scalar-relativistic r²SCAN gives a neutral Al atom interacting with a neutral Hf atom in vacuum (lowest-energy electronic solution found) an energy of the next electron configuration found above the lowest (0.9 Å apart) of 0.47 eV, an energy of the next electron configuration found above the lowest (1 Å apart) of 0.26 eV, an energy of the next electron configuration found above the lowest (1.1 Å apart) of 0.05 eV, an energy of the next electron configuration found above the lowest (1.2 Å apart) of 0.29 eV, an energy of the next electron configuration found above the lowest (1.3 Å apart) of 0.15 eV and an energy of the next electron configuration found above the lowest (1.4 Å apart) of 0.47 eV.
r²SCAN with half a core hole predicts that an O atom (of a hydroxyl; neighbours Ga at 1.86 Å (which has 4 O), Zn at 2.04 Å (4 O), Zn at 2.48 Å (5 O); H at 0.985 Å; 0.99 Å from the defect) at interstitial H (charge +1; as a hydroxyl; nearest metals Zn at 2.3 Å, Ga at 2.5 Å, Zn at 2.6 Å, Ga at 2.7 Å and Zn at 3.4 Å) in amorphous-phase InGaZnO₄ (spectral broadening 1 eV, measured ZnO peak used as the energy calibration standard) (remark: not checked against measurements; a learned potential made the glass) has a peak cross-section of the O K-edge absorption (1st of 2 peaks) of 0.74 Mb and a peak cross-section of the O K-edge absorption (2nd of 2 peaks) of 1.49 Mb.
r²SCAN+rVV10 gives a single Al adatom on two layers of pseudomorphic Al on Ru(0001) (remark: the adatom is metastable, as it's lower once it enters or rearranges the surface; the added element's arrangement is assumed) a distance to the nearest Al atom (at its lowest site) of 2.71 Å, a height above the clean surface's outermost atom (at its lowest site) of 2.17 Å and a magnitude of its Hirshfeld spin moment (at its lowest site) of 0.00 μB.
r²SCAN+rVV10 predicts that the reaction Ge (adatom) + Si (top layer) → Ge (top layer) + Si (adatom) (an adatom's exchange into the top layer) on clean Si(001)-2×1, strained by −1.5% in its plane (2.29 nm² cell) (remark: not checked against measurements; a bare dimer is flat rather than buckled in some state) has a reaction energy of 0.29 eV.
r2SCAN predicts that As_N in β-trisilicon tetranitride (on N bonded to 3 Si at 1.74 Å on average, magnetization 0 μB per cell at charge -2 and 1 μB per cell at charge -3) (remark: it has rearranged away from the named sites; one charge is never the lowest (negative U); such values missed their lab check) has an emission width at 0 K (hole capture at charge -3) of 0.43 eV.
harmonic transition-state theory on rev-vdW-DF2 gives Al(Me-amd)(C₂H₅)₂* → Al(C₂H₅)₂* + Me-amd* on Al/Rh-terminated RhAl(110) (Me-amd: N,N'-dimethylacetamidinate) (remark: this method missed its lab check on barriers; only an estimate, as no saddle converged) a log10 of the forward rate constant in s⁻¹ (200 °C) of 11.1, a log10 of the forward rate constant in s⁻¹ (300 °C) of 11.3, a log10 of the forward rate constant in s⁻¹ (400 °C) of 11.6, a log10 of the backward rate constant in s⁻¹ (300 °C, per site at unit coverages) of 11.2 and a log10 of the reaction probability per collision from the gas (300 °C) of 0.0.
a collision-limit estimate on ωB97M(2)//PBE0-D3(BJ) predicts that the gas-phase reaction GaCl(NMe2)2 → GaCl(NMe2) + NMe2 (remark: not checked against measurements) has a log10 of an upper bound on the high-pressure rate constant in s⁻¹ (200 °C) of -14.6, a log10 of an upper bound on the high-pressure rate constant in s⁻¹ (300 °C) of -8.6 and a log10 of an upper bound on the high-pressure rate constant in s⁻¹ (400 °C) of -4.4.
RPBE-D3//r²SCAN+rVV10 gives Ti(OMe)4 adsorbed on bare Si(100), with buckled dimers (p(2×2)) (molecular adsorbate, areal density 0.85 nm⁻²) (remark: the same calculation in r2SCAN+rVV10 missed its lab check; counts from the monomer, though the vapour can be largely dimers) an adsorption energy (negative if bound) of -2.04 eV.
HSE06 ΔSCF on r²SCAN+rVV10 geometries gives a C atom (bonded to 3 C and Sr; one of 10 alike) of gaseous bis(pentamethylcyclopentadienyl)strontium (Sr(C5Me5)2) (free molecule) (remark: its lab check passed, but lacked some of these elements) a core-level C 1s binding energy (from the vacuum level, calibrated to one measured line) of 288.86 eV and a core-level C 1s binding-energy shift (relative to C bonded to 4 H in gaseous CH4) of -1.98 eV.
RPBE//r²SCAN+rVV10 predicts that the reaction 1/2 N2(g) → N(surface) on NiAl (110) surface, bare before adsorption, with 1.1 × 10¹⁴ N atoms/cm² adsorbed (A = 0.92 nm² per surface cell) (remark: r2SCAN+rVV10 missed its lab check) has a mean reaction energy (from zero up to this coverage) of 0.20 eV.
r²SCAN-D4//ωB97X-D3(BJ) predicts that gaseous PH2(SiMe3) (name: (trimethylsilyl)phosphine) (remark: not checked against measurements) has a vertical ionization energy of 8.89 eV and an adiabatic ionization energy of 8.11 eV.
RPBE predicts that 5-atom iridium cluster on the (111) surface of copper (lowest-energy isomer identified, without surface reaction) (remark: the same calculation in r2SCAN+rVV10 missed its lab check; a larger cell may hold a lower, longer shape) has a binding energy per atom against isolated adatoms (positive if bound) of 1.35 eV, an energy to detach one atom as an isolated adatom of 1.61 eV, an energy per atom relative to the bulk metal of 1.59 eV, a binding energy per atom against free atoms (positive if bound) of 4.94 eV and an energy to split into adsorbed clusters of 3 and 2 atoms of 2.33 eV.
r²SCAN with semicore states predicts that an O atom (bonded to 2 In and 2 Zn at 1.96 to 2.18 Å) in amorphous In-Zn oxide (In:Zn = 1:3) (defect-free, quenched sample 4) (remark: such values missed their lab check; a learned potential made the glass) has a quadrupole coupling C_Q of ¹⁷O of -2.88 MHz.
ωB97M-V/SMD//B3LYP-D4 with 12 explicit outer waters predicts that aqueous [Ce(C2H4NO2)2(H2O)5]⁺ (tricapped trigonal prismatic, doublet, ligand bound by 2 amine N and 2 carboxyl O; ligand, in any protonation state: glycinate) has a total intrinsic atomic orbital charge on the outer waters of 0.16 e.
HISS predicts that amorphous In-Sn-Zn-O (In:Sn:Zn = 1:1:1) (remark: a learned potential made the glass; not checked against measurements; larger cells give narrower gaps) has a theoretical gap with tail states of 3.01 eV.
RPBE gives a periodically ordered alloy containing 1 Be_Al per 8 Al lattice sites in AlN (aluminium nitride) (No. 186) (wurtzite-type, uncharged Al₇BeN₈ cell in space group P3m1, under pure shear stress along [-12-10] on (10-10), remaining stresses relaxed) a true shear stress (at 1.4% shear strain) of 1.22 GPa, a true shear stress (at 3.5% shear strain) of 3.10 GPa, a true shear stress (at 7% shear strain) of 6.31 GPa, a true shear stress (at 10.5% shear strain) of 9.28 GPa, a true shear stress (at 14% shear strain) of 11.8 GPa and a true shear stress (at 17.5% shear strain) of 13.9 GPa.